Within r²SCAN + SOC, LiPoO₂Br (P2₁/m, no. 11) is found to have a valence spin splitting of 0.00 meV, a valence spin splitting coefficient α of 0.00 eV Å, a conduction spin splitting of 0.00 meV and a conduction spin splitting coefficient α of 0.00 eV Å. Within r²SCAN + SOC, ordered Na₀.₅Li₀.₅ZnH₃ (C2/c, no. 15) is found to have a valence spin splitting of 0.00 meV, a valence spin splitting coefficient α of 0.00 eV Å, a conduction spin splitting of 0.00 meV and a conduction spin splitting coefficient α of 0.00 eV Å. As₂SeS₂ (R3̄m, no. 166) was studied in r²SCAN + SOC, where its valence spin splitting equals 0.00 meV, its valence spin splitting coefficient α equals 0.00 eV Å, its conduction split off energy equals 0.26 eV, its conduction spin splitting equals 0.00 meV and its conduction spin splitting coefficient α equals 0.00 eV Å. Within r²SCAN + SOC, TlGeICl2 (Cm) is found to have a valence spin splitting of 6 meV, a valence spin splitting coefficient α of 0.60 eV Å, a conduction spin splitting of 28 meV and a conduction spin splitting coefficient α of 0.58 eV Å. BiTeI (P6₃mc, no. 186) was studied in r²SCAN + SOC, where its valence spin splitting equals 220 meV, its conduction spin splitting equals 320 meV and its conduction spin splitting coefficient α equals 3.1 eV Å. Within r²SCAN + SOC, Sr₂As₆O₁₁ (P1, no. 1) is found to have a valence spin splitting of 0.00 meV and a conduction spin splitting of 0.00 meV. C₁₁H₁₈N₄O₅SZn (P1̄, no. 2) was studied in r²SCAN + SOC, where its valence spin splitting equals 0.00 meV, its valence spin splitting coefficient α equals 0.00 eV Å, its conduction spin splitting equals 0.00 meV and its conduction spin splitting coefficient α equals 0.00 eV Å. Sr₄AlNbO₈ (P2₁/c, no. 14) was studied in r²SCAN + SOC, where its valence spin splitting equals 0.00 meV, its valence spin splitting coefficient α equals 0.00 eV Å, its conduction spin splitting equals 0.00 meV and its conduction spin splitting coefficient α equals 0.00 eV Å.